Computed values

When a neutral Y monovacancy in cubic YB₆ (No. 221) (28-atom simulation cell, Y-rich chemical potentials) is calculated with MACE-MPA-0 (machine-learned potential), the E_f is 3.54 eV.